Simulation summary

SOGGA gives HfVW₂ (space group No. 216) a mean density of states in a window of roughly ±0.2 eV centred on E_F of 1.183 states/eV per atom, a mean Fermi velocity ⟨v_F⟩ of 4.890 10⁵ m/s, a free-carrier plasma energy averaged over all directions of 7.479 eV and a direction-averaged ρλ of 5.046 10⁻¹⁶ Ω m².

PBEsol+SOC gives Y₂ZnFe₃ (space group No. 166) a mean density of states in a window of roughly ±0.2 eV centred on E_F of 0.986 states/eV per atom, a maximum spin magnetic moment on a single atom of 1.639 μB and a largest absolute orbital contribution to an atom's magnetic moment of 0.053 μB.

DFT (LDA) gives Al₂BiSbTe₄ (space group No. 10) (using the Al₂BiAsTe₄ cell parameters) a mean density of states in a window of roughly ±0.2 eV centred on E_F of 0.423 states/eV per atom.

r2SCAN+D3(BJ)-ATM gives CaAg₂ (space group No. 74) (under biaxial strain of -3% in the (010) plane) a mean density of states in a window of roughly ±0.2 eV centred on E_F of 0.372 states/eV per atom, an energy difference ΔE with respect to the unstrained lattice of 17.83 meV/atom and an average in-plane stress (tensile positive) of -4.363 GPa.

DFT-r2SCAN gives InAlPSb (space group R3m) (-2.4% biaxial strain in the (0001) plane) a mean density of states in a window of roughly ±0.2 eV centred on E_F of 0.065 states/eV per atom, an energy difference ΔE with respect to the unstrained lattice of 12.33 meV/atom and an average in-plane stress (tensile positive) of -3.036 GPa.

SCAN predicts that Ag₃Al (space group No. 25) (using the Ag₃In cell parameters) (remark: doubtful: the k-mesh, or the interpolation on it, may be too coarse) has a mean density of states in a window of roughly ±0.2 eV centred on E_F of 0.310 states/eV per atom.

DFT-PBEsol predicts that MoPdNi₂Ge₂ (space group No. 99) has a mean density of states in a window of roughly ±0.2 eV centred on E_F of 0.846 states/eV per atom, a VRH shear modulus G of 63.31 GPa, a Hill Young's modulus E_H of 172.0 GPa, an elastic stiffness constant C11 of 248.7 GPa, an elastic stiffness constant C12 of 174.8 GPa and an elastic stiffness constant C13 of 167.1 GPa.

DFT (LDA) predicts that SrAlZn₂Si₂ (space group No. 164) (using the SrMgZn₂Si₂ cell parameters) has a mean density of states in a window of roughly ±0.2 eV centred on E_F of 0.286 states/eV per atom.